Calculated properties

Q: What does DFT-LDA give for a freestanding sheet of rhombohedral GeBiSbTe₄ (space group R3m, #160) (2-layer)?
A: The electron affinity is 4.42 eV.

Task: estimate the DFT (PBEsol) result for the (11-20) surface of CaBaS2 (space group R-3m) (8.5 Å film).
Answer: electron affinity 2.08 eV

Q: What does HSE06@PBE give for the beta-Si₃N₄ (0001) surface (4.4 Å slab)?
A: The electron affinity is 4.13 eV.
In the lab, Si3N4 (amorphous) shows an electron affinity of 2.1 eV.

Q: What does DFT (PBEsol) give for the hexagonal SiC (101̄0) surface (space group P6₃/mmc, #194) (4.9 Å slab)?
A: The electron affinity is 5.77 eV.
When SiC (4H, P63mc) is measured, the electron affinity is 3.2 eV.

Task: estimate the DFT (PBE) result for the (001) surface of ZrGeO4 (space group I41/a) (10.7 Å film).
Answer: electron affinity 3.87 eV

Task: estimate the DFT (PBE) result for the rhombohedral ordered Sn₀.₇₅Si₀.₂₅ (112̄0) surface (space group R3m, #160) (hydrogen-terminated film, 6.7 Å thick).
Answer: electron affinity 3.74 eV

Task: estimate the DFT (r2SCAN) result for the cubic BN (110) surface (space group F4̄3m, #216) (11.5 Å slab).
Answer: electron affinity 3.82 eV
When BN (cubic, F-43m) is measured, the electron affinity is -0.3 eV.

Task: estimate the DFT (PBEsol) result for the rhombohedral ordered Sc₀.₅In₀.₅N (112̄0) surface (space group R3̄m, #166) (9.8 Å slab).
Answer: electron affinity 3.77 eV

Q: What does PBE+D3 give for the (11-20) surface of ZnHgSTe (space group P3m1) (8.6 Å film)?
A: The electron affinity is 4.06 eV.

Q: What does DFT (r2SCAN) give for the (0001) surface of SnO2 (space group P3221) (14.6 Å film)?
A: The electron affinity is 5.52 eV.
When SnO2 (P42/mnm) is measured, the electron affinity is 4.5 eV.

Task: estimate the vdW-DF-C09 result for the rhombohedral ordered PbS₀.₂Se₀.₄Te₀.₄ (112̄0) surface (space group R3m, #160) (6.6 Å slab).
Answer: electron affinity 4.04 eV

Q: What does DFT (PBEsol) give for the rhombohedral ordered Sn₀.₂₅Ge₀.₇₅ (112̄0) surface (space group R3m, #160) (hydrogen-terminated film, 6.3 Å thick)?
A: The electron affinity is 3.61 eV.

Task: estimate the SCAN result for cadmium replacing gallium (Cd_Ga) (site 4 of 4) in a sheet of ordered GaSe₀.₇₅S₀.₂₅ (on 1 of 16 sublattice sites) (remark: doubtful).
Answer: electron affinity 5.64 eV

Q: What does DFT (PBE) give for the tetragonal Ba₂Te₃ (110) surface (space group I4₁md, #109) (4.7 Å slab)?
A: The electron affinity is 3.04 eV.

Q: What does r²SCAN+D3(BJ) give for a freestanding sheet of monoclinic ZrSnS₂Se₂ (space group Pm, #6) (1-layer-thick film) (remark: doubtful)?
A: The electron affinity is 6.23 eV.

Q: What does DFT-LDA give for a freestanding sheet of 3R-WS₂ (2-layer) (remark: doubtful)?
A: The electron affinity is 3.93 eV.

Q: What does optB88-vdW give for the rhombohedral ZrSiC₂ (112̄0) surface (space group R3m, #160) (8.2 Å slab)?
A: The electron affinity is 2.90 eV.

Task: estimate the DFT (PBEsol) result for tellurium replacing sulfur (Te_S) in a sheet of B₆C₃SeS₂ (on 1 of 6 sublattice sites) (remark: doubtful).
Answer: electron affinity 3.79 eV

Task: estimate the DFT (PBEsol) result for the trigonal Ga₃Sc₂AlN₆ (101̄0) surface (space group P31m, #157) (14.8 Å slab).
Answer: electron affinity 2.22 eV

Task: estimate the rVV10 result for a freestanding sheet of hexagonal BiTeI (space group P6₃mc, #186) (1-layer-thick film) (remark: doubtful).
Answer: electron affinity 4.18 eV

Q: What does DFT (PBE) give for the cubic K₂SiF₆ (110) surface (8.6 Å slab)?
A: The electron affinity is 1.57 eV.

Q: What does DFT (r2SCAN) give for the (11-20) surface of SnGe2SeTe2 (space group P3m1) (6.3 Å film)?
A: The electron affinity is 4.25 eV.

Task: estimate the DFT (PBE) result for the wurtzite CdS (112̄0) surface (space group P6₃mc, #186) (12.4 Å slab).
Answer: electron affinity 4.36 eV
Experimentally, CdS (P63mc) has an electron affinity of 4.5 eV (n-type).

Q: What does MS2 give for the (100) face of anhydrite (CaSO₄) (space group Cmcm, #63) (10.5 Å slab)?
A: The electron affinity is 1.51 eV.